2H-AlN, (C(N) + Ga(Al)) complex, charge +1, spin 1, about C1 symmetry, nucleus: Al with 3 N at 1.85 to 1.89 Å and 1 C at 1.98 Å, 1.98 Å from the atom with the most spin / HSE06 hybrid DFT (remark: the isotropic part lacks core polarization) / ²⁷Al Fermi contact coupling A_iso -19.0 MHz / ²⁷Al anisotropic hyperfine constant b (A∥ = a + 2b) 2.29 MHz
theta-Al2O3, (F(O) + F(O)) complex, charge +1, spin 1/2, on the O site with 3 Al at a mean 1.83 Å and the O site with 3 Al at a mean 1.79 Å, about C1 symmetry, nucleus: Al with 2 O at 1.76 to 1.77 Å and 2 F at 1.85 to 1.90 Å, with the most spin / PBEsol on HSE06 geometries (remark: this charge is never the stable one; the isotropic part lacks core polarization) / ²⁷Al Fermi contact coupling A_iso 762 MHz / ²⁷Al anisotropic hyperfine constant b (A∥ = a + 2b) 26.8 MHz
zircon-type HfSiO4, (Al(Si) + La(Hf)) complex, charge -1, spin 1/2, about C1 symmetry, nucleus: Al with 4 O at 1.69 to 1.75 Å, part of the defect, 1.75 Å from the atom with the most spin / HSE06 hybrid DFT (remark: the isotropic part lacks core polarization) / ²⁷Al Fermi contact coupling A_iso -26.3 MHz / ²⁷Al anisotropic hyperfine constant b (A∥ = a + 2b) 1.18 MHz
HfZrO4 (space group Pc), Al on Zr's site next to C on O's site, polar orthorhombic phase, Hf and Zr in alternate (001) planes, charge 0, spin 1/2, on the O site with 1 Hf and 2 Zr at a mean 2.11 Å, about C1 symmetry, nucleus: Al with 3 O at 1.77 to 1.85 Å and 1 C at 1.94 Å, part of the defect, 1.94 Å from the atom with the most spin / DD-PBE0 on HSE06 geometries (remark: the isotropic part lacks core polarization) / ²⁷Al Fermi contact coupling A_iso -48.9 MHz / ²⁷Al anisotropic hyperfine constant b (A∥ = a + 2b) 1.92 MHz